nickel monosilicide (NiSi) in Pnma, No. 62, Al_Si–O_Ni pair with O off-center, MnP type structure, 96-site supercell, 4.46 Å apart, on lattice sites 3.75 Å apart, sharing no host neighbours, O beside 3 Si by r2SCAN -> shortest O-Si distance 1.74 Å, displacement of O off the lattice site 1.13 Å